Simulation summary

zircon ScVO<sub>4</sub> / a search for hops corrected in HSE06 (with a learned potential, which alone relaxed some or all structures) / energy barrier for interstitial hydrogen migration in three dimensions with the HSE06 hybrid functional: 0.597 eV
YCoSi2 [Cmcm], (001) surface, no spin / r²SCAN / surface energy: 1.57 J/m2
Be (20-21) [No. 194] / r2SCAN+rVV10 / surface energy: 2.11 J/m2; vs lab value: Be (hcp, P63/mmc): mean surface energy = 1 J/m²
ZrMoAl6 [P4/mmm], (101) surface / r2SCAN+rVV10 / surface energy: 1.81 J/m2
Nb<sub>6</sub>PdPt [No. 200] / r²SCAN / volumetric mass density: 10.30 g/cc / signed distance to the hull of all other phases (positive above): 24 meV per atom / E<sub>coh</sub> per atom: 6.36 eV per atom / D(E<sub>F</sub>): 1.06 per eV per atom
Be<sub>2</sub>PN<sub>3</sub> [No. 36] / HSE / calculated smallest direct gap: 6.50 eV / volumetric mass density: 3.25 g/cc / signed distance to the hull of all other phases (positive above): -160 meV per atom
RhAuSn<sub>2</sub> (02-21) [No. 164] / r²SCAN / workfunction: 4.43 eV
LuBi7Ti16O44 [P1] / r2SCANh / heat of formation: -2.85 eV per atom
β-Gd<sub>2</sub>B<sub>4</sub>O<sub>9</sub> / r²SCAN (remark: the magnetic order is undecided) / largest atom-resolved magnetic moment: 6.88 μB / saturation magnetization: 0.00 T / energy advantage of parallel spin alignment over the best alternative arrangement: -1 meV per magnetic atom
Zn4KAs2P [No. 166] / r2SCAN+rVV10 / volume: 20.7 Å3/atom
Sr<sub>24</sub>MgIr<sub>7</sub>O<sub>48</sub> [No. 2] / HSE / volumetric mass density: 6.20 g/cc / signed distance to the hull of all other phases (positive above): 53 meV per atom
ordered Hg<sub>0.8</sub>Cd<sub>0.2</sub>Se [No. 119] / GGA-PBEsol / rigidity modulus: 15 GPa / Young's modulus: 40 GPa